Simulation summary

When Nb5Ru6Sb (space group Immm, #71) is calculated with DFT (r2SCAN), the average Bader charge of Nb is 1.13 e, the average Bader charge of Ru is -0.98 e and the average Bader charge of Sb is 0.22 e.
When La2SI2 (space group R-3m, #166) is calculated with r²SCAN+rVV10, the average Bader charge of La is 1.53 e, the average Bader charge of S is -1.67 e and the average Bader charge of I is -0.70 e.
When Tm2Os3Ga10 (space group P4/mbm) is calculated with DFT (r2SCAN), the average Bader charge of Tm is 1.58 e, the average Bader charge of Os is -1.26 e and the average Bader charge of Ga is 0.06 e.
When Sc4Ir5Ga (space group P4/mmm) is calculated with DFT (r2SCAN), the average Bader charge of Sc is 1.63 e, the average Bader charge of Ir is -1.46 e and the average Bader charge of Ga is 0.75 e.
When Au8Ge2Bi (space group C2/m, #12) is calculated with DFT (r2SCAN), the average Bader charge of Au is -0.24 e, the average Bader charge of Ge is 0.62 e and the average Bader charge of Bi is 0.69 e.
We ran DFT (r2SCAN) on BaPt2GeSi (space group P4/nmm, #129) and found that its average Bader charge of Ba is 1.28 e, its average Bader charge of Pt is -1.12 e, its average Bader charge of Ge is 0.25 e and its average Bader charge of Si is 0.71 e.
When C18H13FO2 (space group P21) is calculated with r²SCAN+rVV10, the average Bader charge of C is 0.09 e, the average Bader charge of H is 0.11 e, the average Bader charge of O is -1.22 e and the average Bader charge of F is -0.70 e.
We ran r²SCAN+U on Pb2VO(AsO4)2 (space group P21/c) and found that its average Bader charge of Pb is 1.53 e, its average Bader charge of V is 2.22 e, its average Bader charge of As is 2.81 e and its average Bader charge of O is -1.21 e.
When TiTa2NbB4 (space group Pmm2, #25) is calculated with DFT (r2SCAN), the average Bader charge of Ti is 1.40 e, the average Bader charge of Ta is 1.06 e, the average Bader charge of Nb is 1.09 e and the average Bader charge of B is -1.15 e.
When Rb2YPuO6 (space group Fm-3m, #225) is calculated with r²SCAN+U, the average Bader charge of Rb is 0.84 e, the average Bader charge of Y is 2.26 e, the average Bader charge of Pu is 2.77 e and the average Bader charge of O is -1.12 e.
We ran DFT (r2SCAN) on LaAu3Ga2 (space group C2/m, #12) and found that its average Bader charge of La is 1.66 e, its average Bader charge of Au is -0.73 e and its average Bader charge of Ga is 0.27 e.
When Y3Os8B6 (space group Fmmm, #69) is calculated with DFT (r2SCAN), the average Bader charge of Y is 1.76 e, the average Bader charge of Os is -0.46 e and the average Bader charge of B is -0.27 e.